First-principles data

HSE06 ΔSCF on r²SCAN+rVV10 geometries gives a surface Hf atom (bonded to 3 O, 4 F and H; 2.2 Å below the adsorbate-free surface's top heavy atom) beside intact adsorbed trisilylamine on fluorinated m-HfO<sub>2</sub>(-111) at a coverage of 18.3 F atoms nm⁻² (adsorption density 0.76 nm⁻²) (remark: its lab check passed, but had no case like this; the surface is metastable, as it has a lower form; its calibration, in a metal, may not carry over; a bond of the surface opens; less sure, as electrons probably drifted into a level that the hole pulls down; less sure for a transition metal in a compound) an E<sub>B</sub>(Hf 4f7/2) (adsorbate-free surface E<sub>vac</sub> = 0, calibrated to one experimental line) of 24.72 eV.